Calculated properties

Zr2Ti3N5 in C2/m, (100) surface, 18.0 Å film; DFT-PBE; density of states within about 0.2 eV of the Fermi level: 0.445 states/eV per atom
ScInAlGaO$_{6}$ in No. 146; rSCAN; volume: 10 Å³ per atom
(11$\bar{2}$0) TaSiC$_{2}$ surface in No. 156, 6.4 Å thick; DFT-r2SCAN; electron affinity: 4.0 eV
SrLaBi in No. 139; PET-MAD-S 1.6 (machine-learned potential) (remark: without LO-TO splitting); top optical phonon: 118 cm⁻¹
(111) antifluorite potassium sulphide surface, 12.9 Å thick; LAK; ionization potential: 3.4 eV
SnSb$_{2}$S$_{2}$Te$_{2}$ in No. 160, neutral Sb-on-Te antisite defect (3-fold site), 28-atom simulation cell, with respect to the elemental phases; revTPSS (remark: doubtful: it includes the strain energy of another functional's geometry); defect formation energy: 0.1 eV
Pd$_{2}$As in No. 157, substitutional Si impurity at the As site (site 1 of 2), 1 in every 9 substituted; DFT-r2SCAN; lattice constant a: 6.650 Å; lattice constant c: 3.660 Å; mean distance from the doped site to its 9 nearest neighbours: 2.530 Å; change in volume per atom: -0.574 %
(010) HfCoNiSi$_{2}$ surface in No. 12, 7.4 Å thick; MACE-MPA-0 (machine-learned potential); surface energy: 2.2 J/m²
(110) CsCl-type LiHg surface in No. 221, 11.5 Å thick; WC; density of states within about 0.2 eV of the Fermi level: 0.387 states/eV per atom
titanium trisulfide in No. 11, 2D form, 1-layer; DFT-HSE06; ionization potential: 5.8 eV
(110) sphalerite-type cadmium telluride surface, 4.7 Å thick; PBE0@PBE; electron affinity: 2.9 eV [experiment: CdTe (zinc blende, F-43m): electron affinity = 4.3 eV]
Ir2PtNiSi4 in Pm, neutral Ir-on-Pt antisite, 32-atom cell; DFT-PBE; mean outward shift of the defect site's first shell of neighbours: -0.018 Å; largest shift of a host atom: 0.064 Å